We ran HSE06+D3 on Bi₂SbScTe₆ [Pm] and found that its theoretical direct band gap is 1.177 eV.

We ran SOGGA on ordered PbSn₃Se₂.₅S₁.₅ [Cm] and found that its hole effective mass (harmonic mean over directions) is 0.178 m_0.

We ran r2SCAN on a (010)-oriented PtSr₂Zn surface [P2₁/m] (8.8 Å slab) and found that its ⟨dNN⟩ is 2.762 Å, its slab thickness between the outermost nuclei is 6.815 Å and its shortest interatomic distance d_min is 2.458 Å.

We ran r2SCAN on a (110)-oriented GaMg₂MnN₄ surface [Pmn2₁] (8.5 Å slab) and found that its highest spin moment of any atom is 1.711 μB.

When Sc substituting for La in La2ZnTiO6 [P21/c] (1 in 8) is calculated with SOGGA11 (remark: doubtful: it includes the strain energy of another functional's geometry), the substitution energy E_sub is 0.75 eV.

When Cu2MnSbS4 [I-42m] is calculated with PBEsol, the density of electronic states g(E) within roughly 0.4 eV on either side of the Fermi level is 0.332 states/eV per atom, the spin polarization around the Fermi energy is 54.43 % and the highest spin moment of any atom is 3.563 μB.

When a (0001)-oriented Al₃Ir surface [P6₃/mmc] (15.5 Å slab) is calculated with LDA, the work function φ is 3.88 eV.

When ClCs₅F₄ [C2/m] is calculated with PET-MAD-S 1.6 (machine-learned potential), the bulk modulus B0 is 20 GPa.

When PbSSe₅Sn₄ [C2/m] is calculated with r2SCAN, the formation enthalpy is -0.42 eV atom⁻¹.

When a (112̄0)-oriented AlCdSbSe surface [R3m] (19.5 Å slab) is calculated with HSE12s, the ionization potential (IP) is 5.47 eV.

When CoMnNi₆Pt [Cm] is calculated with r2SCAN (remark: doubtful: it includes the strain energy of another functional's geometry), the mixing energy relative to Co₂PtNi₆ and Mn₂PtNi₆ in the C2/m structure is 2.708 meV atom⁻¹.

When a neutral Ga vacancy (site 2 of 4) in In3Ga4AlN8 [R3m] (48-atom cell) is calculated with r2SCAN+D4, the total magnetic moment per cell is 3 μB and the highest spin moment of any atom is 0.615 μB.